First-principles data

Compound; Case; Method; Remark; Result
gaseous WCl2(OH); name: dichloro(hydroxo)tungsten; PBE0-D3(BJ)//ωB97X-D3(BJ); "not checked against measurements; a ground state's spin is unsure"; "adiabatic ionisation energy 7.67 eV; AEA 1.11 eV; anion vertical electron detachment energy (VEDE) 1.23 eV"
an isolated pair of neutral Y and Hg atoms; lowest electronic state found, relative to the separate atoms; scalar-relativistic CCSD(T); not checked against measurements; "pair interaction energy at an interatomic distance of 1.5 Å 35.44 eV; pair interaction energy at an interatomic distance of 1.6 Å 24.67 eV; pair interaction energy at an interatomic distance of 1.8 Å 12.26 eV; pair interaction energy at an interatomic distance of 2 Å 6.205 eV; pair interaction energy at an interatomic distance of 2.4 Å 1.289 eV; pair interaction energy at an interatomic distance of 2.8 Å 0.076 eV"